Within r2SCAN, BaPb(SO4)2 [Pmc21] is found to have a ⟨q_Bader⟩(Ba) of 1.72 e, a ⟨q_Bader⟩(Pb) of 1.62 e, a ⟨q_Bader⟩(S) of 4.06 e and a ⟨q_Bader⟩(O) of -1.43 e.
ordered Zr0.75Ti0.25Mn2 [P3m1, #156] was studied in r2SCAN, where its shear modulus of elasticity equals 81.0 GPa, its elastic modulus (E) equals 184 GPa, its Poisson ratio (ν) equals 0.14, its density equals 6.56 g cm⁻³, its B equals 84.1 GPa and its universal anisotropic index equals 0.01.
SnCs2S2 [P2_1/c, #14] was studied in r2SCAN+rVV10, where its occupation n_5p per Cs atom equals 5.9, its Cs 5p-band center vs. VBM (occupied states) equals -8.81 eV, its occupation n_5s per Sn atom equals 1.6, its Sn 5s-band center vs. VBM (occupied states) equals -5.89 eV, its occupation n_5p per Sn atom equals 2.1 and its occupation n_3p per S atom equals 5.0.
Within r2SCAN+rVV10, ordered Na0.2Li0.8I [I4/mmm, #139] is found to have an effective mass of electrons in the (001) plane of 0.41 m0 and a me* along c of 0.66 m0.
Within r2SCAN, CuCaSrAs2 [Cmc2_1, #36] is found to have a hyperbolic spectral bandwidth Δ(ħω) of 0.14 eV and a mean imaginary part of the interband dielectric function from 800 to 2500 nm of 9.5.
Within r2SCAN, Fe3Mn2 [P4/mmm, #123] is found to have an interband ε2 at 3 eV of 13 and an interband ε2 at 5 eV of 6.7.
Na2NiVS4 [P-1] was studied in r2SCAN, where its electron effective mass at 16° from [110] equals 8.1 m0 and its electron effective mass at 7° from [1−10] equals 20 m0.
Zn5AgPd [Imma, #74] was studied in r2SCAN, where its principal component of the electric field gradient at the palladium site equals 2.55 ×10²¹ V/m², its quadrupole asymmetry parameter for palladium equals 0.15, its absolute value of eQV_zz/h at the palladium nucleus equals 40.6 MHz, its highest NQR transition frequency for Pd equals 12.1 MHz, its principal component of the electric field gradient at the silver site equals -4.32 ×10²¹ V/m² and its quadrupole asymmetry parameter for silver equals 0.04.
Within r2SCAN shifted to the HSE06 gap, RbLiGeF6 [P312] is found to have an ordinary index no at 589 nm (E ⊥ c) of 1.37 and a refractive index for 589 nm light polarised parallel to the c-axis of 1.38.
CrSrP2O7 [P2_1/c, #14] was studied in r2SCAN+U, where its conduction-band density-of-states effective mass equals 12 m0, its effective density of states in the conduction band at room temperature equals 1.1e+21 cm⁻³, its gap to the next-higher conduction band in the same spin channel equals 0.00 eV, its DOS effective mass m*_DOS (holes) equals 18 m0, its effective density of states in the valence band at room temperature equals 2e+21 cm⁻³ and its energy offset ΔE to the next same-spin valence band equals 0.00 eV.
Within r2SCAN, HfRhIrPt [Pmmm] is found to have an interband ε2 at 0.5 eV of 14, an interband ε2 at 0.75 eV of 29, an interband ε2 at 1 eV of 35, an interband ε2 at 1.25 eV of 30, an interband ε2 at 1.5 eV of 28 and an interband ε2 at 2 eV of 18.
C24H16CuF6O4 [P-1, #2] was studied in r2SCAN+rVV10, where its E_VBM − E_VBM(opposite spin) equals 0.11 eV and its onset of opposite-spin states above the bottom of the conduction band equals 0.34 eV.
Within r2SCAN+rVV10 shifted to the HSE06 gap, PuInCdBr6 [P-31c, #163] is found to have a calculated excess of the optical onset over the energy gap of 0.17 eV, an E_onset (direct absorption, α = 10/μm) of 4.59 eV, a linear absorption coefficient (direct transitions, 589 nm) of 0.00 per μm and an ideal solar cell efficiency for a 0.5 μm thick absorber with direct absorption only of 6.3 %.
Within r2SCAN, TiScP [P4/nmm, #129] is found to have an interband ε2 at 3 eV of 13 and an interband ε2 at 5 eV of 6.6.
Within r2SCAN, IrRhSr2O8 [P-1, #2] is found to have a K/G of 1.82, a P-wave velocity VP of 4.59 km s⁻¹, a transverse wave speed cT of 2.59 km s⁻¹, a Debye sound velocity vD of 2.88 km s⁻¹, a Debye temp. of 351 K and an amorphous limit of the lattice thermal conductivity of 0.91 W/(m K).
C15H20N2O3 [Cc] was studied in r2SCAN+SOC, where its spin splitting ΔEVB equals 0.00 meV and its magnitude of the conduction-band spin splitting equals 0.00 meV.